DFT results

r2SCAN meta-GGA run on NPd₂V₂ [R-3m] (remark: the magnetic order is undecided) finished: magnetic moment = 0.0 μB/atom
r2SCAN meta-GGA run on Ba5C2F2 [Cm] finished: magnetic moment = 0.1 μB/atom
r²SCAN+U run on MoO₄Ra₂ [Pnma] finished: magnetic moment = 0.0 μB/atom
r2SCAN meta-GGA run on F₁₂K₂Rb₂SiTi [P-3m1] finished: magnetic moment = 0.0 μB/atom
r2SCAN meta-GGA run on Fe2W2O9 [R-3c] finished: magnetic moment = 0.0 μB/atom
r²SCAN+U+rVV10 run on MgFe2Si4O12 [P-1] finished: magnetic moment = 0.0 μB/atom
r²SCAN+U+rVV10 run on GeMnO₆Te [P6₃22] finished: magnetic moment = 0.0 μB/atom
r2SCAN meta-GGA run on As₂CoFeGa₂O₆Sr₄ [P-4m2] finished: magnetic moment = 0.0 μB/atom
r2SCAN meta-GGA run on As₈Ga₇In [F-43m] finished: magnetic moment = 0.0 μB/atom
r2SCAN meta-GGA run on CoInZn₂ [P2₁] (remark: the magnetic order is undecided) finished: magnetic moment = 0.4 μB/atom
r2SCAN meta-GGA run on N₄Ti₂Zn₃ [Pmc2₁] finished: magnetic moment = 0.0 μB/atom
r²SCAN+rVV10 run on InPS₂Si [P6₃mc] finished: magnetic moment = 0.0 μB/atom
r2SCAN meta-GGA run on SiSn₄ [C2/c] finished: magnetic moment = 0.0 μB/atom
r2SCAN meta-GGA run on GeS₄Si [I-4] finished: magnetic moment = 0.0 μB/atom
r²SCAN+rVV10 run on AlVSeS3 [P21/m] finished: magnetic moment = 0.0 μB/atom
r2SCAN meta-GGA run on Nb₂O₇Zr [Cm] finished: magnetic moment = 0.0 μB/atom
r²SCAN+U run on FeHf₂InO₆ [P-1] (remark: the magnetic order is undecided) finished: magnetic moment = 0.4 μB/atom
r2SCAN meta-GGA run on cesium perchlorate (CsClO₄) [I4₁/amd] finished: magnetic moment = 0.0 μB/atom
r2SCAN meta-GGA run on Si₃W₄ [I4/mcm] finished: magnetic moment = 0.0 μB/atom
r2SCAN meta-GGA run on silver aluminum oxide (AgAlO₂) [Fmmm] finished: magnetic moment = 0.0 μB/atom
r²SCAN+rVV10 run on AgSbTe [P2/c] finished: magnetic moment = 0.0 μB/atom
r2SCAN meta-GGA run on cubic NiP2 [Pa-3] finished: magnetic moment = 0.0 μB/atom
r2SCAN meta-GGA run on Hf₂Mo₂N [P4/mmm] finished: magnetic moment = 0.0 μB/atom
r²SCAN+U run on BaCoO₄Pt [P4/mbm] (remark: the magnetic order is undecided) finished: magnetic moment = 0.0 μB/atom